Computed values

[LAK on r²SCAN geometries] amorphous InGaO_x (In/Ga = 3/1), In atom (bonded to 5 O; 3.23 Å from the defect) at interstitial H (charge -1; as a hydroxyl; nearest metals In at 2.6 Å, In at 2.6 Å, In at 2.9 Å, In at 3.2 Å and In at 3.5 Å) (remark: such values missed their lab check, which had only other elements; a learned potential made the glass; metals trap two of the electrons, and in HSE06 such forms are almost never as stable as charge +1): nuclear quadrupole interaction constant C_Q(¹¹⁵In) = 331 MHz
[LAK ΔSCF on r²SCAN geometries] a-InGaZnO (In:Ga:Zn = 2:3:1), In atom (neighbours O at 2.13, 2.14, 2.16, 2.19, 2.19 and 2.62 Å; nearest metal Ga at 3.04 Å; 1.94 Å from the defect) at an O vacancy (charge +2; the missing O was bonded to 1 In and 2 Ga; nearest metals In at 1.9 Å, Ga at 2.5 Å, Ga at 2.6 Å, Ga at 3.0 Å and Ga at 3.3 Å) (remark: not checked against measurements; a learned potential made the glass; without the cell's charged background, about 0.2 eV higher per unit of positive charge): In 3d chemical shift in binding energy, referenced to the average of all In sites in the defect-free film = 0.55 eV